DFT results

Crystal & System & Theory & Remark & Binding energy of H (positive for bound) referenced to the H interstitial 7.0 Å deep in 4H-SiC, E_F at the conduction-band minimum of 4H-SiC [eV] \\
\hline
V_SiH complex close to the SiO2-on-polar-4H-SiC interface & 0.7 Å deep in 4H-SiC, interface 1, Si-face (0001) 4H-SiC/SiO2 & r2SCAN & one site in one model; not checked against measurements & 3.20 \\